Computed values

MgHg2Se3 [Imm2, No. 44] by the RPA on the volume (on r2SCAN's orbitals) → volume by the RPA 27.88 Å³ per atom
Mn5Ir [Cmmm, No. 65], (1 0 1) surface plane by r2SCAN → surface energy 2.04 J/m²
Pr2Mn3CoSi4 [P-4m2, No. 115] by r2SCAN → formation energy -0.62 eV per atom
chalcopyrite BeSiAs2 [I-42d, No. 122] by AFQMC on cohesion (against r2SCAN) → correction by AFQMC to the cohesive energy 0.00 eV per atom